DFT results

With MACE-MPA-0+D3(BJ) (machine-learned potential), we obtain for ScTaO₄ (space group No. 30) a polycrystalline shear modulus in the Voigt-Reuss-Hill approximation of 71.51 GPa, an E_VRH of 187.6 GPa, a VRH Poisson's ratio of 0.312, a v_L (polycrystal) of 6.180 km/s, a polycrystalline transverse sound velocity of 3.233 km/s and a θ_D from elastic constants of 473.9 K.
With GGA-PBEsol, we obtain for AgCuHgSiSe₄ (space group No. 82) a polycrystalline shear modulus in the Voigt-Reuss-Hill approximation of 19.42 GPa, an E_VRH of 52.87 GPa, a C11 of 82.05 GPa, a C12 of 56.00 GPa, a C13 of 55.68 GPa and a C33 of 74.39 GPa.
Calculations on In2TaNbO8 (space group P2) with MACE-MPA-0 (machine-learned potential) yield a polycrystalline shear modulus in the Voigt-Reuss-Hill approximation of 63.08 GPa, an E_VRH of 167.3 GPa, a maximum zone-centre phonon frequency ω_max of the modelled cell of 769.1 cm⁻¹, a VRH Poisson's ratio of 0.326, a v_L (polycrystal) of 5.934 km/s and a polycrystalline transverse sound velocity of 3.014 km/s.
With rVV10, we obtain for BiRhI₆ (space group No. 5) a polycrystalline shear modulus in the Voigt-Reuss-Hill approximation of 6.45 GPa, an E_VRH of 16.95 GPa and a VRH Poisson's ratio of 0.313.
With PET-OMat-S (machine-learned potential), we obtain for La₂Ge₂Te (space group No. 166) a polycrystalline shear modulus in the Voigt-Reuss-Hill approximation of 15.46 GPa, an E_VRH of 42.30 GPa, a C11 of 73.78 GPa, a C12 of 49.13 GPa, a C13 of 36.63 GPa and a C33 of 86.94 GPa.
Calculations on Cu₂SiS₂Se (space group No. 44) with PET-MAD-S 1.6 (machine-learned potential) yield a polycrystalline shear modulus in the Voigt-Reuss-Hill approximation of 32.28 GPa, an E_VRH of 84.81 GPa, a VRH Poisson's ratio of 0.314, a v_L (polycrystal) of 5.168 km/s, a polycrystalline transverse sound velocity of 2.692 km/s and a θ_D from elastic constants of 338.9 K.
With MACE-MPA-0+D3(BJ) (machine-learned potential), we obtain for NaFeO₆Cl (space group No. 149) (remark: doubtful: it relaxed to a cell whose proportions differ from the given one's by over 8%) a polycrystalline shear modulus in the Voigt-Reuss-Hill approximation of 27.97 GPa, an E_VRH of 72.61 GPa, a C11 of 143.7 GPa, a C12 of 78.93 GPa, a C13 of 25.95 GPa and a C33 of 63.05 GPa.
Calculations on CoPt3Si8 (space group Pm-3m) with PET-OMAD-S (machine-learned potential) yield a polycrystalline shear modulus in the Voigt-Reuss-Hill approximation of 38.31 GPa, an E_VRH of 106.4 GPa, a maximum zone-centre phonon frequency ω_max of the modelled cell of 399.7 cm⁻¹, a ΔH_mix relative to CoSi₂ (Fm3̄m) and PtSi₂ (Fm3̄m) of -14.52 meV per atom, a VRH Poisson's ratio of 0.389 and a v_L (polycrystal) of 5.114 km/s.
With PET-MAD-S 1.6 (machine-learned potential), we obtain for YTeF (space group No. 63) a polycrystalline shear modulus in the Voigt-Reuss-Hill approximation of 27.56 GPa, an E_VRH of 69.35 GPa, a maximum zone-centre phonon frequency ω_max of the modelled cell of 427.9 cm⁻¹, a VRH Poisson's ratio of 0.258, a v_L (polycrystal) of 4.033 km/s and a polycrystalline transverse sound velocity of 2.302 km/s.
With MACE-MPA-0 (machine-learned potential), we obtain for BaSr₂SnN (space group No. 123) a polycrystalline shear modulus in the Voigt-Reuss-Hill approximation of 22.81 GPa, an E_VRH of 55.20 GPa, a C11 of 55.75 GPa, a C12 of 19.08 GPa, a C13 of 18.92 GPa and a C33 of 60.15 GPa.
Calculations on Sr₂AgAuAsPO₈ (space group No. 38) with MACE-MPA-0 (machine-learned potential) yield a polycrystalline shear modulus in the Voigt-Reuss-Hill approximation of 28.44 GPa, an E_VRH of 76.42 GPa, a maximum zone-centre phonon frequency ω_max of the modelled cell of 907.9 cm⁻¹, a ΔH_mix relative to Sr₂Ag₂AsPO₈ (Amm2) and Sr₂Au₂AsPO₈ (Amm2) of 5.5 meV per atom, a VRH Poisson's ratio of 0.344 and a v_L (polycrystal) of 4.644 km/s.
Calculations on NbNi₂Zn₃ (space group No. 123) with PET-OMat-S (machine-learned potential) yield a polycrystalline shear modulus in the Voigt-Reuss-Hill approximation of 43.21 GPa, an E_VRH of 117.9 GPa, a C11 of 177.9 GPa, a C12 of 121.2 GPa, a C13 of 139.8 GPa and a C33 of 148.2 GPa.
Calculations on Al2B4N3P3 (space group C222) with GGA-PBEsol yield a polycrystalline shear modulus in the Voigt-Reuss-Hill approximation of 113.4 GPa, an E_VRH of 282.8 GPa, a VRH Poisson's ratio of 0.247, a v_L (polycrystal) of 10.31 km/s and a polycrystalline transverse sound velocity of 5.978 km/s.
Calculations on LaInAlSn (space group No. 47) with GGA-PBEsol yield a polycrystalline shear modulus in the Voigt-Reuss-Hill approximation of 33.03 GPa, an E_VRH of 84.47 GPa, a polarization-averaged intraband plasma energy of 6.474 eV, a ρ × λ (directional average) of 10.68 10⁻¹⁶ Ω m², a VRH Poisson's ratio of 0.279 and a v_L (polycrystal) of 4.003 km/s.
Calculations on LaAuAl (space group C2/m) with MACE-MPA-0 (machine-learned potential) yield a polycrystalline shear modulus in the Voigt-Reuss-Hill approximation of 16.37 GPa, an E_VRH of 43.54 GPa, a VRH Poisson's ratio of 0.330, a v_L (polycrystal) of 2.846 km/s, a polycrystalline transverse sound velocity of 1.433 km/s and a θ_D from elastic constants of 163.2 K.
With EAM (force field), we obtain for W2Cu (space group P-3m1) a polycrystalline shear modulus in the Voigt-Reuss-Hill approximation of 96.65 GPa, an E_VRH of 252.8 GPa, a C11 of 349.4 GPa, a C12 of 147.9 GPa, a C13 of 144.9 GPa and a C33 of 399.8 GPa.